At the RPBE level, BaSrTiSnO6 [F-43m] (remark: doubtful) shows a CBM effective mass of 3.20 m₀. According to rSCAN, Pb₃CdS₄ (lead cadmium sulfide) [Pmmm] has a CBM effective mass of 0.30 m₀. According to GLLB-SC, GeSiO₄ [I4̄] (lattice parameters set to SnSiO₄ values) has a CBM effective mass of 0.63 m₀. According to rev-vdW-DF2, WMo3S3Te5 [Pm] (at 2 GPa) has a CBM effective mass of 0.55 m₀. According to rev-vdW-DF2, Sr2BiTaO6 [Pmm2] (remark: doubtful) has a CBM effective mass of 2.95 m₀. According to DFT-PBEsol, rock salt NaH has a CBM effective mass of 0.46 m₀. At the DFT-PBE level, Hf₂N₂O [Cm] (shear strain of +2.25% between the [010] and [100] directions) shows a CBM effective mass of 1.25 m₀. At the DFT-PBE level, GeSiN2O [P21] (-3% biaxial strain in the (100) plane) shows a CBM effective mass of 0.43 m₀.